DFT results

Al4CoNi2Pt (I4/mmm) | DFT-PBE | total magnetic moment per atom 0.12 μB/atom
ferrous fluoride (FeF2) (P42/mnm) | DFT-PBEsol | Debye temperature from elastic wave velocities 405.2 K [experimental value: Debye temperature = 298 K]
La3ScO6 (P3m1), on the lattice of La3GdO6 | PBE0 | calculated E_gap 5.75 eV
Ni2Pt2GeSi3 (Pm) | DFT-r2SCAN (remark: doubtful: the k-mesh, or the interpolation on it, may be too coarse) | DOS within ~0.2 eV of E_F 0.272 states/eV per atom
ordered Cd0.5Hg0.5S (R3m), uniaxial ε_[11-20] = +1%, ε_⊥ = 0 | DFT-PBE | softest optical mode frequency at q = 0 (negative if unstable) 32.06 1/cm
2H-copper indium oxide (P63/mmc), ε_[0001] = +3%, uniaxial | DFT-PBEsol | softest optical mode frequency at q = 0 (negative if unstable) 42.76 1/cm
MoO6Pb2Ti (Fm-3m), using the Ba2TiMoO6 cell parameters | DFT-PBE | DOS within ~0.2 eV of E_F 0.408 states/eV per atom
IrMoPtW (Pmm2), ε_[001] = +1%, uniaxial | DFT-r2SCAN | lattice parameter along the a axis 2.751 Å | length of lattice vector b 4.457 Å | c lattice constant 4.929 Å | mass per unit volume 18.33 g/cm3 | mean nearest-neighbour distance 2.738 Å | shortest center-to-vertex distance in the Mo coordination polyhedron 2.733 Å
FeMnP (P4/nmm) | DFT-PBE | ΔH_f -0.53 eV per atom
NiRuSi2 (P21) | DFT-r2SCAN | lattice parameter along the a axis 4.563 Å | length of lattice vector b 4.613 Å | c lattice constant 4.568 Å | mass per unit volume 7.460 g/cm3 | mean nearest-neighbour distance 2.364 Å | conventional unit-cell parameter β 90.07 °
AlGa5P6 (C222), -2.4% isotropic strain within the (001) plane | DFT-r2SCAN | maximum distance from Ga to its first-shell neighbors 2.343 Å | (001) out-of-plane strain 2.067 %
HfMoSe6Sn (P3m1) | rev-vdW-DF2 | ΔH_f -0.64 eV per atom
MoS2, sheet, on the lattice of MoSe2 | DFT-PBE (remark: without LO-TO splitting) | maximum zone-center phonon frequency (no LO-TO splitting) 436 1/cm
Au5CuSn2 (Pmm2) | rev-vdW-DF2 | DOS within ~0.2 eV of E_F 0.288 states/eV per atom
As3Ga2In (Imm2), +0.5% isotropic strain within the (010) plane | MACE-MPA-0 (machine-learned potential) | softest optical mode frequency at q = 0 (negative if unstable) 60.01 1/cm
2H-WS2 (P63/mmc), -0.75% uniaxial strain along [11-20] | rVV10 (remark: doubtful) | effective mass of electrons 0.55 mₑ